First-principles data

compound & symmetry & case & method & remark & substitutional energy [eV] \\
\hline
AlGa3O6 & #8 & Si_Ga defect (site 2 of 3), 1 in 9 & r²SCAN & doubtful: it includes the strain energy of another functional's geometry & -0.13 \\
Ta3Ge5Si & #5 & Hf_Ta defect (next to 7 Ge and 3 Si), 1 in 9 & rVV10 & doubtful: it includes the strain energy of another functional's geometry & -0.73 \\
α-SnO & - & Sb_Sn defect, 1 in 16 & MACE-MPA-0 (machine-learned potential) & doubtful: it includes the strain energy of another functional's geometry & 1.00 \\
GeC & #8 & In_Ge defect (site 5 of 5), 1 in 15 & PBEsol & doubtful: it relaxed to a cell whose proportions differ from the given one's by over 8% & 2.38 \\
HfZrN2 & P-3m1 & V substituting for Hf, 1 in 8 & PET-MAD-S 1.6 (machine-learned potential) & - & 1.82 \\
Sn2SiGe3 & #156 & Ga_Sn defect (next to 4 Ge), 1 in 8 & PBE & - & -0.15 \\
full-Heusler AlFe2Nb & - & Mo_Nb defect, 1 in 8 & MACE-MPA-0 (machine-learned potential) & - & 0.86 \\
AgLi2P & #194 & Mn_Ag defect, 1 in 6 & PBEsol & - & 0.77 \\
Al4InAs4Sb & #44 & Si_Al defect (site 2 of 4), 1 in 12 & PET-OMAD-S (machine-learned potential) & - & 0.87 \\
SiGe & P1 & Mg substituting for Si (site 3 of 6), 1 in 12 & LDA & doubtful: it includes the strain energy of another functional's geometry & 1.69 \\
BiSbSeTe2 & - & Sn_Sb defect in a sheet, 1 in 4 & PET-OMat-S (machine-learned potential) & - & -0.16 \\
Ni & Fm-3m & Cu substituting for Ni, 1 in 27 & SevenNet-l3i5 (machine-learned potential) & - & 0.07 \\
C15 Zn2Zr & - & Ti_Zr defect, 1 in 8 & PET-OMat-S (machine-learned potential) & - & 0.30 \\
Ag3Mg & #139 & Cd_Mg defect, 1 in 8 & LDA & doubtful: it includes the strain energy of another functional's geometry & 0.54 \\
WSeTe & #156 & Nb_W defect (site 1 of 4), 1 in 12 & PBE+D3(BJ) & - & -1.19 \\
NbTaO5 & #6 & W_Ta defect, under +2.4% of biaxial strain in the (001) plane (on the ordered crystal's own axes), 1 in 4 & PBE & doubtful: it includes the strain energy of another functional's geometry & 2.95 \\
SnZn2SiO6 & #146 & Cu_Zn defect (6-fold site), 1 in 8 & PBE & - & 2.39 \\
NaMgAs & P4/nmm & Se substituting for As, 1 in 8 & PET-OMAD-S (machine-learned potential) & - & -0.76 \\
Cr4NbTa & #216 & Zr_Ta defect, 1 in 4 & vdW-DF-C09 & doubtful: it includes the strain energy of another functional's geometry & 0.22 \\
NbRuO4 & #65 & F_O defect (next to 2 Nb and 1 Ru), 1 in 16 & PW91 & doubtful: it includes the strain energy of another functional's geometry & -0.54 \\
WSTe & #164 & I_Te defect, under -2.25% of biaxial strain in the (0001) plane (on the ordered crystal's own axes), 1 in 8 & LDA & doubtful: it includes the strain energy of another functional's geometry & 0.81 \\
Ge2SiN4 & I-42d & Ga substituting for Ge, 1 in 8 & r²SCAN & - & 0.66 \\
ScAl3N4 & Pmm2 & Pb substituting for Al (site 2 of 2), 1 in 12 & PBE & - & 5.94 \\
GaInSeTe & #160 & I_Se defect, under +1% of biaxial strain in the (0001) plane (on the ordered crystal's own axes), 1 in 7 & PBE+D3(BJ) & - & 0.33 \\